Computed values

1. α-cristobalite SiO2(101) with 4.9 single silanols per nm², after adding 2.5 HF per nm², one impact of a neutral 50 eV Ar atom, incident along the normal, aimed at a point 0.1 Å from the highest Si atom, on a line that passes 0.65 Å from F 0.4 Å above the top and 0.10 Å from Si 1.1 Å below the top, slab at 0 K, depths below the host's highest atom, negative above it: r²SCAN molecular dynamics (remark: one trajectory, not a mean) nearest-neighbor distance d_NN of the projectile at 26.1 fs 1.88 Å, nearest-neighbor distance d_NN of the projectile at 35.7 fs 1.82 Å, nearest-neighbor distance d_NN of the projectile at 63.4 fs 2.90 Å, nearest-neighbor distance d_NN of the projectile at 105.4 fs 2.41 Å, nearest-neighbor distance d_NN of the projectile at 153.4 fs 2.76 Å, nearest-neighbor distance d_NN of the projectile at 186.4 fs 3.74 Å
2. (2×1)-reconstructed silicon (100) surface with one bromine atom bonded to each dimer atom, one impact of a neutral 25 eV F atom, perpendicular incidence, path 0.93 Å from Br lying 2.1 Å above the top and 0.70 Å from Si lying at the top itself, slab temperature 0 K, depths referenced to the highest host atom, positive downward: r²SCAN molecular dynamics (remark: one trajectory, not a mean) nearest-neighbor distance d_NN of the projectile at 26.1 fs 2.22 Å, nearest-neighbor distance d_NN of the projectile at 30.4 fs 2.57 Å, nearest-neighbor distance d_NN of the projectile at 44.7 fs 1.12 Å, nearest-neighbor distance d_NN of the projectile at 68.4 fs 2.15 Å, nearest-neighbor distance d_NN of the projectile at 160 fs 1.71 Å, nearest-neighbor distance d_NN of the projectile at 363.5 fs 1.65 Å